First-principles data

compound, space group, case, functional, remark, result, measured
zinc aluminum sulfide, No. 227, -, PET-OMat-S (machine-learned potential), -, lowest q = 0 optical phonon frequency ν_opt (minus sign if imaginary) 114.2 cm^-1, -
BiNbLi₂O₆, No. 148, -, SevenNet-l3i5 (machine-learned potential), -, lowest q = 0 optical phonon frequency ν_opt (minus sign if imaginary) 112.0 cm^-1, -
TaMoS4, P-6m2, +1% biaxial strain in the (0001) plane, r2SCAN+D3(BJ)-ATM, -, lowest q = 0 optical phonon frequency ν_opt (minus sign if imaginary) 23.58 cm^-1, -
gamma-molybdenum monocarbide, -, at a pressure of 6 GPa, RPBE, -, lowest q = 0 optical phonon frequency ν_opt (minus sign if imaginary) 535.7 cm^-1, -
V₄SrCs₂O₁₂, No. 123, -, PBEsol, -, lowest q = 0 optical phonon frequency ν_opt (minus sign if imaginary) 28.08 cm^-1; mean electronic dielectric constant ε∞ 3.330; mean long-wavelength refractive index 1.825; birefringence (ne − no) -0.041, -
bismuth trisulfide, No. 166, -0.75% isotropic strain within the (0001) plane, r2SCAN+D3(BJ), -, lowest q = 0 optical phonon frequency ν_opt (minus sign if imaginary) 41.89 cm^-1, -
MgS, P3m1, +2% biaxial strain in the (0001) plane, PBE, -, lowest q = 0 optical phonon frequency ν_opt (minus sign if imaginary) 37.50 cm^-1; mean electronic dielectric constant ε∞ 4.045; mean long-wavelength refractive index 2.011; birefringence (ne − no) -0.002, "unstrained MgS (B1, Fm-3m): refractive index = 2.271 (at 589 nm); unstrained MgS (rock salt, Fm-3m): electronic permittivity = 5.1"
moncheite (platinum ditelluride), -, -, rev-vdW-DF2, -, lowest q = 0 optical phonon frequency ν_opt (minus sign if imaginary) 104.0 cm^-1, -
GaTh₂H₄, No. 140, -, MACE-MPA-0 (machine-learned potential), -, lowest q = 0 optical phonon frequency ν_opt (minus sign if imaginary) -40.31 cm^-1, -
Ti₂Pb₃C₃Sn₂, No. 156, -, PET-OMat-S (machine-learned potential), -, lowest q = 0 optical phonon frequency ν_opt (minus sign if imaginary) -40.41 cm^-1, -
wurtzite cadmium(II) sulfide, No. 186, +4.5% [112̄0]/[0001] shear strain, Stillinger-Weber (force field), -, lowest q = 0 optical phonon frequency ν_opt (minus sign if imaginary) 95.72 cm^-1, -
AgMo, No. 65, -1.2% [100] uniaxial strain, MACE-MPA-0 (machine-learned potential), -, lowest q = 0 optical phonon frequency ν_opt (minus sign if imaginary) 77.60 cm^-1, -
InLi₂Sb, No. 123, -, PET-OMat-S (machine-learned potential), -, lowest q = 0 optical phonon frequency ν_opt (minus sign if imaginary) 62.55 cm^-1, -
lithium aluminum disulfide, No. 47, -, PBEsol, -, lowest q = 0 optical phonon frequency ν_opt (minus sign if imaginary) -49.59 cm^-1, -
Tl₂MgN₂, No. 166, -, MACE-MPA-0 (machine-learned potential), -, lowest q = 0 optical phonon frequency ν_opt (minus sign if imaginary) 43.89 cm^-1, -
hcp magnesium metal, -, -1.5% isotropic strain within the (101̄0) plane, MEAM (force field), -, lowest q = 0 optical phonon frequency ν_opt (minus sign if imaginary) 141.6 cm^-1, -
InAlSb2, R3m, -, PBEsol, -, lowest q = 0 optical phonon frequency ν_opt (minus sign if imaginary) 38.41 cm^-1, -
dichromium triselenide, No. 148, -, MACE-MPA-0 (machine-learned potential), -, lowest q = 0 optical phonon frequency ν_opt (minus sign if imaginary) 96.62 cm^-1, -
Zr₂Ge₂PBr, No. 99, -, PET-MAD-S 1.6 (machine-learned potential), -, lowest q = 0 optical phonon frequency ν_opt (minus sign if imaginary) 110.8 cm^-1, -
SnSi₃C₄, No. 8, -, PET-MAD-S 1.6 (machine-learned potential), -, lowest q = 0 optical phonon frequency ν_opt (minus sign if imaginary) 166.0 cm^-1, -
HfLaNO₂, No. 74, -, SevenNet-l3i5 (machine-learned potential), -, lowest q = 0 optical phonon frequency ν_opt (minus sign if imaginary) -105.1 cm^-1, -
SiP2O7, P63/m, +3% biaxial strain in the (0001) plane, PBEsol, doubtful, lowest q = 0 optical phonon frequency ν_opt (minus sign if imaginary) 68.78 cm^-1, -
NiCo₂Rh, No. 123, -, PET-OMat-S (machine-learned potential), -, lowest q = 0 optical phonon frequency ν_opt (minus sign if imaginary) 131.8 cm^-1, -
PbSe, -, sheet, PET-OMat-S (machine-learned potential), -, lowest q = 0 optical phonon frequency ν_opt (minus sign if imaginary) 29.97 cm^-1, -